First-principles data

Within r2SCAN with HSE06 band edges, v_Sn in Ca₂PtSnO₆ in P2₁/c, no. 14 is found to have a no. of unpaired e⁻ (charge -3) of 1 and a no. of unpaired e⁻ (charge -4) of 0.00.

F_O-Nb_Zr in m-ZrO₂ was studied in r2SCAN meta-GGA, where its pair binding energy ((F_O-Nb_Zr)²⁺ formed from F_O⁺ + Nb_Zr⁺, energy cost of separating the pair) equals -0.29 eV, its pair binding energy ((F_O-Nb_Zr)⁺ formed from F_O⁺ + Nb_Zr⁰, energy cost of separating the pair) equals 0.00 eV and its pair binding energy ((F_O-Nb_Zr)⁰ formed from F_O⁺ + Nb_Zr⁻, energy cost of separating the pair) equals 0.33 eV.

Within r2SCAN meta-GGA, NaCuTiS₃ in Pnma, no. 62 is found to have a volume per atom of 18 Å^3/atom.

Within r2SCAN with HSE06 band edges, v_Y in YOF in P2₁/c, no. 14 (in the growth that favours it most) is found to have a formation energy (EF = Eg/2) of 2.15 eV.

Within r2SCAN with HSE06 band edges, v_O in TlHCO₂ in Pnna, no. 52 is found to have a (2+/0) transition level above the valence band of 1.92 eV, a (2+/0) transition level below the conduction band of 2.49 eV, a (0/−) acceptor level above the valence band of 3.42 eV, a (0/−) acceptor level below the conduction band of 0.99 eV, a (−/2−) double acceptor level above the valence band of 3.88 eV and a (−/2−) double acceptor level below the conduction band of 0.53 eV.

S_O in PtOF₂ in Pca2₁, no. 29 (in equilibrium with the phases into which the crystal would decompose) was studied in r2SCAN+rVV10 with HSE06 band edges, where its formation energy (EF = Eg/2) equals 3.50 eV.

Within r2SCAN with HSE06 band edges, Tb on Li's site in Li4WO5 in P-1 (site 2i at 0.07 0.19 0.7, in the growth that favours it most) (remark: further charges may be stable) is found to have a formation energy (charge +2, Fermi level at VBM) of -5.95 eV, a formation energy (charge +1, Fermi level at VBM) of -2.42 eV, a formation energy (charge 0, Fermi level at VBM) of 1.96 eV, a formation energy (charge -1, Fermi level at VBM) of 6.26 eV and a formation energy (charge -2, Fermi level at VBM) of 10.36 eV.

Ba2ZnS3 in Pnma was studied in r2SCAN+rVV10, where its distance to the convex hull equals 0.0 meV per atom, its atomisation energy per atom equals 4.54 eV/atom and its volumetric mass density equals 4.58 g/cc. Measurements on it find a density of 4.52 g/cm³ (orthorhombic, calculated from lattice parameters).

Within r2SCAN meta-GGA, the (101̄0) langasite-type Sr₃Ga₃TaSi₂O₁₄ surface (outermost layer O, subsurface Sr) is found to have a surface energy per unit area of 1.0 J/m2.

the (1 1 0) Ba₂RhN₂ surface in I4/mmm, no. 139 (outermost layer Ba₂RhN₂, subsurface Ba₂RhN₂) was studied in r2SCAN meta-GGA, where its μ_loc (topmost Rh atoms) equals 0.25 Bohr magnetons.

The (010) surface of LaAg2F6 in C2/m (ending in LaAg2F6 over LaAg2F6) was studied in r2SCAN meta-GGA, where its work function equals 6.0 eV.

Within r2SCAN+rVV10, the (1 1 0) YMgScSe₄ surface in Imma, no. 74 (outermost layer a half layer of Mg, subsurface Se) is found to have an average surface energy of 0.61 J/m2, a filled surface-state level above Ev of 0.25 eV and a mean surface stress (fxx + fyy)/2 (tension positive) of 0.7 N/m.

Within r2SCAN meta-GGA, the (0 1 0) α-Mg₂P₂O₇ surface in P2₁/c, no. 14 (outermost layer Mg, subsurface Mg and 2 O, from the bulk band edges) is found to have an electron affinity (EA) of 0.6 eV.

Dilute O_C in Nb₃GaC in Cmcm, no. 63 was studied in r2SCAN meta-GGA, where its enthalpy of solution at saturation equals 0.60 eV and its solute-induced volume change equals -1.7 Å³ per solute atom.

the (0 2 1) CaVO₃ surface in C2/m, no. 12 (outermost layer 2 O, subsurface O) was studied in r2SCAN meta-GGA, where its half the trace of the surface stress tensor (tensile positive) equals -1.7 N/m.

Within r2SCAN+rVV10 with HSE06 band edges, Ho_Ba in BaSnS₃ in Pnma, no. 62 (in the growth that favours it most) (remark: further charges may be stable) is found to have a formation energy (charge +1, Fermi level at VBM) of -0.56 eV.

Zr_Si-v_Si in α-quartz SiO₂ in P3₂21, no. 154 was studied in HSE06 hybrid DFT (remark: Zr_Si–v_Si(-2) can rearrange into a lower defect; Zr_Si–v_Si(-2) may not be converged; Zr_Si–v_Si can rearrange into a lower defect), where its μ_spin(q = -2) equals 0 Bohr magnetons.

the (0 0 1) ScNi₂Si₂ surface in I4/mmm, no. 139 (outermost layer a half layer of Sc, subsurface Si) was studied in r2SCAN meta-GGA, where its half the trace of the surface stress tensor (tensile positive) equals 0.9 N/m.

The (100) surface of CaFeTi2O6 in P42/nmc (ending in Ca2Fe2O4 over 3 O and, on the other side, ending in 3 O over O) was studied in r2SCAN+U, where its average surface energy equals 1.26 J/m2 and its mean surface stress (fxx + fyy)/2 (tension positive) equals 0.8 N/m.

Within r2SCAN meta-GGA, the (0 0 1) Zr₂TiAg surface in P4/mmm, no. 123 (outermost layer Ag, subsurface Zr) is found to have a work function of 3.6 eV.

S_Mo in ordered W₀.₅Mo₀.₅S₂ in P6̄m2, no. 187 was studied in HSE06 hybrid DFT (remark: further charges may be stable), where its (0/−) acceptor level above the valence band equals 0.76 eV and its (0/−) acceptor level below the conduction band equals 0.61 eV.

Within HSE06 hybrid DFT, the (1 0 0) ordered Cd₀.₅Zn₀.₅Se surface in Pmn2₁, no. 31 (outermost layer CdZnSe₂, subsurface CdZnSe₂, from the bulk band edges) is found to have an E_vac − E_VBM of 6.1 eV.

Within r2SCAN meta-GGA, the (0 0 1) BiCrO₄F surface in C2/m, no. 12 (outermost layer O, subsurface CrO) is found to have an outward displacement of the outermost O atoms relative to the slab centre of -0.16 angstrom.

F_S in W₃Se₄S₂ in P6̄m2, no. 187 was studied in r2SCAN+rVV10 with HSE06 band edges (remark: The perfect crystal gains by a distortion that a defect or a carrier set off in another calculation, so it is probably unstable at 0 K, and these numbers are for the undistorted form), where its (+/0) donor level above the valence band equals 0.36 eV and its (+/0) donor level below the conduction band equals 0.72 eV.